First-principles data

Crystal & Space group & System & Theory & Remark & Result \\
\hline
3C-SiC (F-43m) with As on 0.926% of the C sites (4.5×10²⁰ cm⁻³) & - & periodic array of neutral dopants, at the undoped r2SCAN lattice, no spin-orbit coupling & TASK on r²SCAN geometries & the same calculation in HSE06 missed its lab check & computed shift in band-gap energy when the undoped host is given as many electrons, balanced by a uniform positive background charge -0.014 eV; optical effective mass of the undoped host with the same number of electrons added in a jellium background 0.308 m_0; unscreened free-carrier plasma energy of the undoped crystal with as many electrons and a uniform neutralising background 1.42 eV \\
a-SiO₂ slab with 4.1 surface OH per nm² & - & reaction O-[C3H9Si]* + HfCp(NMe2)3 → O-Hf(C5H5)(NMe2)2* + [C3H9Si]NMe2 (HfCp(NMe2)3 = (cyclopentadienyl)tris(dimethylamido)hafnium) at a full inhibitor layer of (dimethylamino)trimethylsilane (bound by SiMe3(NMe2) + H* → SiC3H9* + C2H7N; 2.8 per nm²), 1.45 nm² surface unit cell, gas-phase pressure of 10 Pa & transition-state theory on optB88-vdW//r²SCAN+rVV10 & not checked against measurements; an unconfirmed saddle; one patch of a glass that a learned potential made; the slab has a lower form; with estimated vibrations & lg(r_net / s⁻¹) per site, competing pathways excluded, T = 150 °C -28.9; lg(r_net / s⁻¹) per site, competing pathways excluded, T = 250 °C -24.3; lg(r_net / s⁻¹) per site, competing pathways excluded, T = 350 °C -21.2 \\
WS₂ (4 layers, stacked AbA BcB AbA BaB) & - & anion positions in capital letters, lowest atomic plane first & HSE06-D3(BJ) on r²SCAN+rVV10 geometries & not checked against measurements & change in electrostatic potential from the bottom vacuum to the top vacuum 1.1 mV; out-of-plane polarization P_2D (positive upward) 0.010 pC/m \\
gas-phase reaction Mg(NEtMe)2 + H2O → Mg(NEtMe)(OH) + HNEtMe & - & - & ωB97M-V//PBE0-D3(BJ) & not checked against measurements & ΔH_rxn at 298 K -62.1 kJ/mol; reaction Gibbs energy, ΔrG, at T = 298 K and p = 1 bar -78 kJ/mol; reaction Gibbs energy, ΔrG, at T = 500 K and p = 1 bar -90 kJ/mol; reaction Gibbs energy, ΔrG, at T = 700 K and p = 1 bar -102 kJ/mol \\
polar Pca2₁ phase of HfO₂ with 6.25 cat.% Sr and compensating vacancies on 3.12% of O sites & - & one Hf₃₀Sr₂O₆₂ quasi-random supercell as a single-domain (001) film, equibiaxial strain of 0%, Voigt axes set with 1 on the long axis and 3 on the polarization vector counted from the fluorite structure & r²SCAN & not checked against measurements & elastic constant C11 346 GPa; elastic constant C22 358 GPa; elastic constant C33 366 GPa; elastic constant C23 117 GPa; elastic constant C13 105 GPa; elastic constant C12 131 GPa \\
CH2CH adsorbed on Ru/Si-terminated CsCl-type RuSi(110) & - & - & rev-vdW-DF2 & - & Bader charge on the adsorbate (net) -0.93 e; work function change upon adsorption at one adsorbate per 0.97 nm² -0.39 eV; highest harmonic wavenumber of the adsorbate 3092 cm^-1 \\
amorphous 2:1:1 indium-gallium-zinc oxide & - & O atom (bonded to 3 In and 1 Ga; 2.57 Å from the defect) at an O vacancy holding two H (charge +2; as one H on metal and a hydroxyl; the missing O was bonded to 4 In; nearest metals In at 2.0 Å, In at 2.3 Å, In at 2.4 Å, In at 2.7 Å and In at 3.6 Å) & HSE06 on r²SCAN geometries & such values missed their lab check; a learned potential made the glass & nuclear quadrupole coupling constant C_Q of ¹⁷O -2.46 MHz \\
Σ73 (830)[001] symmetric tilt grain boundary in fcc Rh & - & - & PBEsol + Landauer transport & the same calculation in r2SCAN missed its lab check & area-specific resistance 0.510 fΩ m²; mean reflection coefficient for electrons 54.5 %; area-normalised Landauer conductance, G/A 1.067 ×10¹⁵ S/m² \\
F-covered Si(100)-p(2×1) with all dimers doubly occupied (one F per dimer Si) & - & surface F atom (bonded to Si; 0.5 Å below the adsorbate-free surface's top heavy atom) beside intact adsorbed MoO2Cl2, θ = 0.85 nm⁻² & r²SCAN ΔSCF on r²SCAN+rVV10 geometries & its lab check passed, but had no case like this; a bond of the surface opens & F 1s XPS binding energy referred to the vacuum level of the surface before adsorption and calibrated to a single measured peak 692.16 eV \\
reaction Mo(N(CH3)2)4* → Mo(CH3NCH2)(N(CH3)2)3* + H* on Si-terminated tetragonal MoSi2(112) & - & - & harmonic transition-state theory on rev-vdW-DF2 & this method missed its lab check on barriers & log10 kf(200 °C) in s⁻¹ 1.5; log10 kf(300 °C) in s⁻¹ 3.5; log10 kf(400 °C) in s⁻¹ 5.0; log10 of the backward rate constant in site⁻¹ s⁻¹ at 300 °C and unit coverages -9.0; common logarithm of the reaction probability per molecule striking the surface from the gas at 300 °C -2.0 \\
Cu(111)-supported Co4 cluster & - & before reaction with the surface & RPBE & the same calculation in r2SCAN+rVV10 missed its lab check & energy of the heaped or upright form less the flat-lying form 0.36 eV \\
gaseous ZrEtCl & - & name: chloro(ethyl)zirconium & binary-encounter-Bethe (BEB) theory on Hartree-Fock orbitals with an ωB97M-V threshold & not checked against measurements; Hartree-Fock's electronic state may differ from DFT's; a ground state's spin is unsure & ionization rate constant Kiz for Maxwellian electrons at Te = 2 eV 1.4e-15 m³/s; ionization rate constant Kiz for Maxwellian electrons at Te = 3 eV 6.5e-15 m³/s; ionization rate constant Kiz for Maxwellian electrons at Te = 5 eV 3e-14 m³/s; ionization rate constant Kiz for Maxwellian electrons at Te = 10 eV 1.2e-13 m³/s \\
Al₂O₃/Ge(001) interface & - & O atom (bonded to 3 Al at 1.75 to 2.17 Å; 5.4 Å into the amorphous Al2O3 from the interface) in a stack & HSE06 & one small model of the interface & ground-state intrinsic atomic orbital (IAO) charge on the oxygen atom -0.91 e \\
amorphous In-Ga-Zn oxide (In:Ga:Zn = 1:3:2) & - & O atom (of a hydroxyl; neighbours Zn at 2.04 Å (which has 4 O), In at 2.19 Å (6 O), In at 2.33 Å (5 O); H at 0.986 Å; 0.99 Å from the defect) at interstitial H (charge -1; as a hydroxyl; nearest metals Zn at 2.5 Å, In at 2.7 Å, Ga at 2.8 Å, In at 2.8 Å and In at 3.0 Å) & LAK ΔSCF on r²SCAN geometries & a learned potential made the glass; metals trap two of the electrons, and in HSE06 such forms are almost never as stable as charge +1; includes a lasting rearrangement of the glass; without the cell's charged background, about 0.2 eV higher per unit of positive charge & O 1s BE shift vs. mean O BE of the defect-free film 1.33 eV \\
(0001) face of graphite & - & one impact of a neutral 5 eV Ar atom, approach at 60° from perpendicular, extrapolated incoming path passing two first-layer C atoms at 1.62 and 0.99 Å, target temperature 0 K, depth increasing inward from the highest host atom & r²SCAN molecular dynamics & the total energy wasn't well conserved; one trajectory, not a mean & substrate kinetic energy Ek at 88.4 fs 0.54 eV; substrate kinetic energy Ek at 104 fs 0.58 eV; substrate kinetic energy Ek at 119.6 fs 0.59 eV; substrate kinetic energy Ek at 150.7 fs 0.47 eV; substrate kinetic energy Ek at 166.3 fs 0.68 eV; substrate kinetic energy Ek at 207.9 fs 1.00 eV \\
WN & Pm-3m & Zn on N's site, rich limits set by the pure elements or spontaneous vacancies, ignoring other compounds & optB86b-vdW on r²SCAN geometries & not checked against measurements & solution energy of Zn under W-rich conditions, relative to bulk Zn 2.40 eV; solution energy of Zn under N-rich conditions, relative to bulk Zn 3.49 eV \\
homogeneous gas reaction Ga(CH₃)₃ + SiH₂ → Ga(SiH₂CH₃)(CH₃)₂ (bond insertion) & - & - & ωB97X-D3(BJ) & - & entropy of reaction at 298 K and 1 bar -136.9 J/(mol K); ΔZPVE from reactants to products 17.8 kJ/mol \\
wurtzite-structure AlN with 8.33% of its cation sites occupied by La & - & (0001) thin film under +2% biaxial strain, one quasirandom Al₄₄La₄N₄₈ supercell & r²SCAN+rVV10 & - & crystallographic density 3.664 g/cm³; effective polar phonon frequency for E ⊥ c 562 cm^-1; effective polar optical phonon frequency parallel to the c axis 510 cm^-1 \\
Ge–H bond rupture by F⁻(aq) in the Ge model cluster GeH(GeH₃)₂–H & - & no further explicit waters, etchant at 1 mol/L, direct path with no adduct & ωB97M-V/SMD//B3LYP-D4 & this method missed its lab check; the change with temperature is unreliable; rough, as its top isn't a saddle; with so few waters the separated reactants lie too high, so the etchant seems too reactive; ωB97M-V's barriers for Ge and SiGe are far above those from measured etch rates & Gibbs free energy of activation ΔG‡ at 80 °C for the greatest climb from the reactants or any previously reached minimum 117.0 kJ/mol; log10 of the per-bond transition state theory rate in s⁻¹ at 80 °C in 1 M etchant -4.4 \\
dissociative electron attachment to gas-phase MgBr(OH) yielding Br⁻ and Mg(OH) & - & - & ωB97M-V//ωB97X-D3(BJ) & not checked against measurements & 0 K thermochemical threshold energy 0.96 eV \\
BN & F-43m & As on N's site, charge +2, no free-carrier scattering, 1e20 defects/cm³ & r²SCAN + T-matrix and Boltzmann transport & this method missed its lab check on dopants that give free carriers; rough, as its electronic state depends on the k-points; the force constants are rough & mean phonon-defect scattering rate at 3 THz (mass perturbation only) 0.65 ns⁻¹; mean phonon-defect scattering rate at 4 THz (mass perturbation only) 2.5 ns⁻¹; mean phonon-defect scattering rate at 6 THz (mass perturbation only) 26 ns⁻¹; mean phonon-defect scattering rate at 8 THz (mass perturbation only) 280 ns⁻¹; mean phonon-defect scattering rate at 12 THz (mass perturbation only) 140 ns⁻¹; mean phonon-defect scattering rate at 16 THz (mass perturbation only) 71 ns⁻¹ \\
gaseous SiCl2(OiPr) & - & name: dichloro(isopropoxo)silicon & binary-encounter-Bethe (BEB) theory on Hartree-Fock orbitals with an ωB97M-V threshold & not checked against measurements & total ionization cross section at an incident electron energy of 10 eV 0.208 Å²; total ionization cross section at an incident electron energy of 12 eV 0.441 Å²; total ionization cross section at an incident electron energy of 15 eV 1.66 Å²; total ionization cross section at an incident electron energy of 20 eV 5.52 Å²; total ionization cross section at an incident electron energy of 30 eV 11.3 Å²; total ionization cross section at an incident electron energy of 50 eV 16.4 Å² \\
CHNH* → HCN* + H* on the Si-terminated CoSi₂(111) surface & - & - & r²SCAN+rVV10//rev-vdW-DF2 & the same calculation in rev-vdW-DF2 missed its lab check & transition-state energy relative to the adsorbed reactant 1.51 eV \\
aqueous cleavage of the Si-O bond of Si(OPO(OH)2)(OSiH3)2-OSiH3 (a cluster model of SiO2) by H3PO4 & - & with 3 extra explicit water molecules and 1 M etchant, via an associative route & ωB97M-V/SMD//B3LYP-D4 & this method missed its lab check; the change with temperature is unreliable & Gibbs free energy of activation ΔG‡ at 80 °C for the greatest climb from the reactants or any previously reached minimum 50.0 kJ/mol; log10 of the per-bond transition state theory rate in s⁻¹ at 80 °C in 1 M etchant 5.5; Gibbs free energy of activation ΔG‡ at 160 °C for the greatest climb from the reactants or any previously reached minimum 69.4 kJ/mol; log10 of the per-bond transition state theory rate in s⁻¹ at 160 °C in 1 M etchant 4.6 \\